Calculations on atomic O adsorbed on bare diamond(100), with symmetric dimers (2×1) (0.99 adsorbates per nm²) with r²SCAN+rVV10 yield a vacuum level shift on adsorption of 0.12 eV.